Simulation summary

compound, symmetry, case, theory, E_vac − E_VBM [eV]
orthorhombic ordered Si0.5Ge0.5 (100), Imm2, "7.9 Å film, hydrogen-capped", HSE06@PBE, 4.98
orthorhombic Cd5S2Se2Te (100), Imm2, 4.3 Å film, PBEsol, 5.76
trigonal GaAl2P3 (11-20), P3m1, 3.9 Å film, WC, 5.91
rhombohedral ordered Sn0.5Ge0.25Si0.25 (11-20), R3m, "8.7 Å film, hydrogen-capped", PBE, 4.61